When C14 Laves phase TiFe₂ is calculated with RPBE, the net moment is 0.5 μB/atom.
When In8Se5S3 (P3m1) is calculated with PET-OMat-S+D3(BJ) (machine-learned potential), the lowest optical phonon at the zone centre (negative if imaginary) is -30.83 cm⁻¹.
When tetragonal sodium nickel chromium fluoride NaNiCrF₆ (P4₂nm, #102) is calculated with PBE+U, the largest spin moment on one atom is 2.940 μB.
We ran r2SCAN on Mo3WSi8 (Immm) (+1.5% biaxial strain in the (010) plane) and found that its volume is 14 Å³/atom.